Computed values

* TlNbOI4 (C2): r2SCAN+rVV10 calculated direct band gap 0.88 eV, calculated band gap in the presence of spin-orbit coupling 0.44 eV
* C12H2AgBr2N4 (P-1): r2SCAN+rVV10 calculated direct band gap 0.47 eV